Simulation summary

At the HSE06 level, a thin (010)-oriented layer of SnAg5 (about 9 Å thick ({110} on the underlying cubic axes), with Au for the outermost Ag) shows a near-Fermi-level density of states (DOS, window half-width ≈ 0.2 eV) of 0.222 states/eV per atom.
At the LDA level, Cr3N (No. 182) shows a near-Fermi-level density of states (DOS, window half-width ≈ 0.2 eV) of 0.968 states/eV per atom.
According to PBEsol, a (1 0 0) slab of Ga4Ca (No. 139) (13.0 Å film) has a near-Fermi-level density of states (DOS, window half-width ≈ 0.2 eV) of 0.311 states/eV per atom.
At the PBEsol level, the (001) surface of Y2Zr2N3 (C2/m) (16.6 Å film) shows a near-Fermi-level density of states (DOS, window half-width ≈ 0.2 eV) of 0.560 states/eV per atom.